Computed values

r2SCAN+rVV10 gives Ni<sub>Cu</sub> in LaYPdCu (space group F-43m) (1 in 8) a density of states within about 0.4 eV of the Fermi energy of 0.696 states/eV per atom. optB86b-vdW predicts that PtAgGa<sub>2</sub> (space group Pmc2<sub>1</sub>) (remark: doubtful) has a density of states within about 0.4 eV of the Fermi energy of 0.265 states/eV per atom. PBEsol gives Fe<sub>3</sub>PbGe<sub>2</sub> (space group P6/mmm) a density of states within about 0.4 eV of the Fermi energy of 1.073 states/eV per atom, a near-E<sub>F</sub> spin polarization of -50.70 % and a maximum local spin moment of 1.244 μB. HSE06 gives a neutral Sn-on-Ni antisite (next to 10 Ni and 2 Sn) in Ni5Sn (space group R32) (24-atom cell) (remark: doubtful: the cells may be in different spin or electronic states, so their differences needn't come from the stated change) a density of states within about 0.4 eV of the Fermi energy of 0.285 states/eV per atom, a near-E<sub>F</sub> spin polarization of -15.65 %, a total spin moment m<sub>s</sub> of the cell of 10.31 μB and a maximum local spin moment of 0.927 μB. PBEsol predicts that v<sub>Sn</sub><sup>0</sup> (5-fold site) in Ba<sub>2</sub>Ag<sub>4</sub>InSn<sub>3</sub> (space group P-4m2) (30-atom cell) has a density of states within about 0.4 eV of the Fermi energy of 0.526 states/eV per atom. SOGGA gives Ca<sub>Sr</sub> in Sr<sub>2</sub>Pt<sub>3</sub>AgAl<sub>4</sub> (space group P-4m2) (1 in 8) a density of states within about 0.4 eV of the Fermi energy of 0.542 states/eV per atom. HSE03 gives Sn substituting for Bi (site 1 of 2) in AuBi2As (space group R3m) (12.5% Sn) a density of states within about 0.4 eV of the Fermi energy of 0.409 states/eV per atom. WC predicts that ReWCr10 (space group P-1) has a density of states within about 0.4 eV of the Fermi energy of 0.891 states/eV per atom. WC gives C<sub>i</sub><sup>0</sup> in Zr<sub>3</sub>Ta<sub>2</sub>WC<sub>6</sub> (space group P1) (36-atom cell) a density of states within about 0.4 eV of the Fermi energy of 0.287 states/eV per atom. PBEsol predicts that Ta2WVS8 (space group Pmm2) has a density of states within about 0.4 eV of the Fermi energy of 0.454 states/eV per atom, a near-E<sub>F</sub> spin polarization of -8.01 % and a maximum local spin moment of 1.173 μB. rVV10 predicts that La<sub>Sr</sub> in SrPdAg<sub>4</sub> (space group F-43m) (1 in 4) (remark: doubtful: the average over energy may be far from the value at the Fermi level itself, and can even change the other way) has a density of states within about 0.4 eV of the Fermi energy of 0.346 states/eV per atom. HSE06 predicts that Nb<sub>Sc</sub><sup>0</sup> in Sc<sub>2</sub>NbB<sub>6</sub> (space group P6/mmm) (27-atom cell) has a density of states within about 0.4 eV of the Fermi energy of 0.088 states/eV per atom.